Computed values

- [Rh(C2H3O2)(H2O)5]2+ (solvent: water), octahedral, singlet, ligand bound by 1 carboxyl O; ligand, in any protonation state: acetate: ωB97M-V/SMD//B3LYP-D4 with no outer waters Rh–O(carboxyl) Wiberg bond index 0.48, minimum rhodium–water Wiberg bond index 0.30, max. WBI(Rh–OH2) 0.41